DFT results

crystal  system  functional  remark  log10 of the uptake rate on H-terminated Ge normalized to that on SiO2 at 150 °C  log10 of the uptake rate on H-terminated Ge normalized to that on SiO2 at 250 °C  log10 of the uptake rate on H-terminated Ge normalized to that on SiO2 at 350 °C
Ge(100)-(2×1), with one H on each dimer atom versus amorphous SiO2 with 4.1 OH per nm²  initial uptake of Mo(CO)6 with no inhibitor, precursor at 10 Pa  transition-state theory on rev-vdW-DF2//r²SCAN+rVV10 (no better than guessing on published processes)  this method missed its lab check on sticking probabilities; first steps on ideal surfaces, not a film's selectivity; one patch of a glass that a learned potential made; the slab has a lower form; this approach missed its lab check on selectivity  -4.2  -3.1  -2.4